Calculated properties

SiH2(NEt2)2 adsorbed on amorphous SiO2 with 4.1 Si-CH3 per nm², coverage 0.69 per nm², intact by HSE06-D3//r2SCAN+rVV10 (remark: not checked against measurements; one small patch, and a learned potential made the glass) → adsorption energy (negative if bound) -0.85 eV
amorphous In-Ga-Zn-O (In:Ga:Zn = 2:1:1), Zn atom (bonded to 5 O at 2.00 to 2.21 Å), defect-free, quenched sample 6 by r2SCAN with semicore states (remark: such values missed their lab check; a learned potential made the glass; the sign means little, as η is near 1) → quadrupole coupling C_Q of ⁶⁷Zn -17.5 MHz
SiH₂I(ads) → SiHI(ads) + H(ads) on Si-terminated tetragonal MoSi₂(112) by harmonic transition-state theory on rev-vdW-DF2 (remark: this method missed its lab check on barriers) → log10 of the forward rate constant in s⁻¹ (200 °C) 6.2, log10 of the forward rate constant in s⁻¹ (300 °C) 7.3, log10 of the forward rate constant in s⁻¹ (400 °C) 8.1, log10 of the backward rate constant in s⁻¹ (300 °C, per site at unit coverages) 4.4
Y-doped wurtzite GaN with Y on 8.33% of cation sites, (0001) film at -2% biaxial strain, one quasi-random Ga44Y4N48 cell, single domain by r2SCAN+rVV10 (remark: not checked against measurements) → elastic constant C11 347 GPa, elastic constant C12 160 GPa, elastic constant C13 121 GPa, elastic constant C33 370 GPa, elastic constant C44 79 GPa